Computed values

Within HSE06 on r²SCAN geometries, a Ga atom (bonded to 4 O; 3.50 Å from the defect) at interstitial H (charge -1; as H on metal; nearest metals Zn at 1.6 Å, Zn at 1.8 Å, Ga at 2.6 Å, Zn at 2.7 Å and In at 3.2 Å) in InGaZnO4 with an amorphous structure (remark: such values missed their lab check; a learned potential made the glass; usually not the lowest form at this charge; the sign means little, as η is near 1) is found to have a ⁷¹Ga quadrupolar coupling constant C_Q of -18.0 MHz.
a pair of neutral F and Mo atoms in vacuum (lowest state found, referenced to the free atoms) was studied in scalar-relativistic CCSD(T) (remark: not checked against measurements), where its interatomic potential energy U(r) at r = 1.3 Å equals 7.034 eV, its interatomic potential energy U(r) at r = 1.4 Å equals 2.498 eV, its interatomic potential energy U(r) at r = 1.5 Å equals -0.954 eV and its interatomic potential energy U(r) at r = 1.6 Å equals -3.029 eV.
Within rev-vdW-DF2, O2 adsorbed on Ru(0001) precovered with 1.3 dmpd per nm² (1.59 nm² cell, dmpd: 2,4-dimethylpentadienyl) (remark: this method missed its lab check on clean surfaces; an adsorbed state may be short-lived; only a state on top of the layer, and a chemisorbed one may have been missed) is found to have an Ead (negative = bound) of -0.25 eV.
Within RPBE on rescaled r²SCAN geometries, a free-standing 0.78 nm thick (001) film of MoSi2 (space group I4/mmm) (6 atomic layers, both faces Si-terminated and cut 1.29 Å above the next Mo layer, with 9.7 N atoms/nm² adsorbed in an ordered layer on the top face) (remark: not checked against measurements) is found to have an adsorption energy per N atom relative to ½ N2 (negative = bound, no ZPE) of -0.15 eV.
the gas-phase dissociative ionization e⁻ + ZnEt2(NCMe) → ZnEt2⁺ + MeCN + 2 e⁻ (NCMe: acetonitrile) was studied in r²SCAN-D4//ωB97X-D3(BJ) (remark: not checked against measurements), where its Eth (thermochemical, 0 K) equals 8.03 eV.
Within scalar-relativistic Hartree-Fock, a pair of neutral Al and Mn atoms in vacuum (lowest-energy electronic solution found, head-on encounter, energy as ECM) (remark: not checked against measurements) is found to have a turning-point distance for a collision energy of 3 eV of 1.933 Å, a turning-point distance for a collision energy of 10 eV of 1.530 Å, a turning-point distance for a collision energy of 30 eV of 1.200 Å, a turning-point distance for a collision energy of 100 eV of 0.911 Å, a turning-point distance for a collision energy of 300 eV of 0.664 Å and a turning-point distance for a collision energy of 1000 eV of 0.436 Å.
C on Si's site next to interstitial K in alpha-quartz SiO2 (space group P3221) (charge +1, atom: K with 8 O at 2.39 to 3.21 Å, 1 C at 2.95 Å and 3 Si at 3.02 to 3.05 Å, part of the defect) was studied in PBEsol ΔSCF on r²SCAN geometries (remark: such values missed their lab check, which had only other elements), where its K 2p XPS chemical shift vs. interstitial K (q = +1) equals -0.14 eV.
Within ωB97M-V/SMD//B3LYP-D4, the SiH(SiH3)F-SiH3 + CH3CO3H reaction (aqueous Si-Si oxidation, cluster model of Si) (3 additional explicit water molecules, 1 M etchant, stepwise oxidation) (remark: this method missed its lab check) is found to have an electronic part (gas phase) of the Gibbs activation barrier at 25 °C of 82.0 kJ/mol, an implicit solvation term in ΔG‡ (25 °C) of -60.3 kJ/mol, a zero-point component ΔE_ZPE of the Gibbs activation energy at 25 °C of 0.6 kJ/mol, a thermal correction to ΔH‡ at 25 °C (ZPE not included) of -0.9 kJ/mol and a −TΔS‡ at 25 °C of 55.0 kJ/mol.